Calculated properties

compound & space group & theory & hydrostatic pressure coefficient of the energy gap [meV/GPa] & calculated band gap volume deformation potential [eV] & calculated V(∂Eg^dir/∂V) [eV] & slope of ln(magnetic moment) vs. ln(volume) & bulk modulus under hydrostatic loading [GPa] \\
\hline
Ba₃Cu₂Al₂F₁₆ & P2₁ & r²SCAN & -16.3 & 1.03 & 1.03 & 0.02 & 63.1 \\